Simulation summary

Q: What does r²SCAN+U give for monoclinic Na2MgMnO4 (space group P2/c)?
A: The density is 3.88 g/cm³ and the energy above competing phases is -28 meV/atom.

Q: What does DFT (r2SCAN) give for cubic Nb3Ni3C (space group Fd-3m)?
A: The density is 8.56 g/cm³, the energy above competing phases is 87 meV/atom, the cohesive energy is 6.17 eV/atom and the states at Fermi level is 0.90 per eV per atom.

Task: estimate the r²SCAN+D4 result for monoclinic 2,4,6-trichloro-1,3,5-triazine (C3N3Cl3) (space group C2/c).
Answer: density 1.99 g/cm³ and energy above competing phases 102 meV/atom

In experiments on Al2O3 (C2/m), the density is 3.56 g/cm³ (θ, monoclinic). In experiments on Al2O3 (phase not stated), the cohesive energy is 6.386 eV per atom (heats of formation).
Q: What does DFT (r2SCAN) give for theta-Al2O3 (space group C2/m)?
A: The density is 3.62 g/cm³, the energy above competing phases is 21 meV/atom and the cohesive energy is 6.43 eV/atom.

Task: estimate the DFT (r2SCAN) result for orthorhombic Pr3Pd2Ge3 (space group Cmcm).
Answer: density 7.61 g/cm³, energy above competing phases 7 meV/atom and states at Fermi level 0.32 per eV per atom

Task: estimate the DFT (r2SCAN) result for triclinic RuSi4P4 (space group P1).
Answer: density 3.70 g/cm³, energy above competing phases -76 meV/atom and cohesive energy 4.69 eV/atom

Q: What does DFT (r2SCAN) give for monoclinic RhSnTe (space group P21/c)?
A: The density is 8.55 g/cm³, the energy above competing phases is -19 meV/atom and the cohesive energy is 4.18 eV/atom.

In experiments on IrSbS (tolovkite, P213), the density is 10.5 g/cm³.
Q: What does r²SCAN+rVV10 give for orthorhombic IrSbS (space group Pca21)?
A: The density is 10.36 g/cm³, the energy above competing phases is -117 meV/atom and the cohesive energy is 5.09 eV/atom.

Task: estimate the DFT (r2SCAN) result for cubic LiMgNiIn (space group F-43m).
Answer: density 5.45 g/cm³, energy above competing phases -6 meV/atom and states at Fermi level 0.39 per eV per atom

In the lab, Ir3Si (I4/mcm) shows a density of 18.52 g/cm³ (SeTl type).
Q: What does DFT (r2SCAN) give for Ir3Si (space group I4/mcm)?
A: The density is 18.32 g/cm³, the energy above competing phases is 28 meV/atom, the cohesive energy is 6.88 eV/atom and the states at Fermi level is 0.58 per eV per atom.

Q: What does DFT (r2SCAN) give for monoclinic CdBe2Se3 (space group Cc)?
A: The density is 4.97 g/cm³, the energy above competing phases is 44 meV/atom and the cohesive energy is 3.55 eV/atom.

Q: What does DFT (r2SCAN) give for tetragonal Nb4CrSi3 (space group I4/mcm)?
A: The density is 6.89 g/cm³, the energy above competing phases is 2 meV/atom, the cohesive energy is 6.04 eV/atom and the states at Fermi level is 0.40 per eV per atom.

Task: estimate the DFT (r2SCAN) result for tetragonal FeCoPd6 (space group P4/mmm).
Answer: density 10.91 g/cm³, energy above competing phases 36 meV/atom, cohesive energy 4.32 eV/atom and states at Fermi level 0.67 per eV per atom

Q: What does DFT (r2SCAN) give for cubic CaIn3 (space group Pm-3m)?
A: The density is 6.22 g/cm³, the energy above competing phases is 31 meV/atom, the cohesive energy is 2.73 eV/atom and the states at Fermi level is 0.40 per eV per atom.

Experimentally, MnAl3 (phase not stated) has a density of 3.896 g/cm³ (X-ray).
Q: What does DFT (r2SCAN) give for hexagonal MnAl3 (space group P-6m2) (spin-restricted)?
A: The density is 3.93 g/cm³, the cohesive energy is 3.53 eV/atom and the states at Fermi level is 0.873 per eV per atom.

Task: estimate the DFT (r2SCAN) result for La3Ni2In3 (space group P-62m).
Answer: density 7.27 g/cm³, energy above competing phases 96 meV/atom, cohesive energy 4.01 eV/atom and states at Fermi level 0.74 per eV per atom

Q: What does r²SCAN+rVV10 give for monoclinic disodium oxalate (Na2C2O4) (space group P21/c)?
A: The density is 2.45 g/cm³, the energy above competing phases is 23 meV/atom and the cohesive energy is 5.31 eV/atom.

Q: What does DFT (r2SCAN) give for tetragonal HfTa2N (space group P4/nmm)?
A: The density is 15.23 g/cm³, the energy above competing phases is 54 meV/atom, the cohesive energy is 7.68 eV/atom and the states at Fermi level is 0.58 per eV per atom.

When Ba2SiS4 (Pnma) is measured, the density is 3.88 g/cm³ (orthorhombic, direct density measurement).
Q: What does DFT (r2SCAN) give for orthorhombic barium thiosilicate (Ba2SiS4) (space group Pnma)?
A: The density is 3.85 g/cm³, the energy above competing phases is 8 meV/atom and the cohesive energy is 4.83 eV/atom.

In experiments on Mn2GaC (P63/mmc), the density is 6.96 g/cm³ (theoretical density from lattice parameters).
Q: What does DFT (r2SCAN) give for MAX-phase Mn2GaC?
A: The density is 7.04 g/cm³, the energy above competing phases is -12 meV/atom, the cohesive energy is 4.39 eV/atom and the states at Fermi level is 0.39 per eV per atom.

Q: What does r²SCANh give for tetragonal PZT 75/25 (Pb4Zr3TiO12) (space group I4mm)?
A: The density is 7.90 g/cm³ and the energy above competing phases is 45 meV/atom.

Q: What does DFT (r2SCAN) give for cubic Nd3Au3Bi4 (space group I-43d)?
A: The density is 11.41 g/cm³ and the energy above competing phases is -60 meV/atom.

Q: What does DFT (r2SCAN) give for rhombohedral LiMgAlH6 (space group R3)?
A: The density is 1.28 g/cm³, the energy above competing phases is 29 meV/atom and the cohesive energy is 2.54 eV/atom.

Q: What does r²SCAN+rVV10 give for SiAsSe (space group C2/m)?
A: The density is 4.14 g/cm³, the energy above competing phases is 57 meV/atom and the cohesive energy is 3.78 eV/atom.